DFT results

According to hybrid DFT (HSE06), a (11-20)-oriented surface of trigonal H1 K1 Na1 P1 (P3m1) (14.9 Å thick layer) has a theoretical E_gap of 1.57 eV.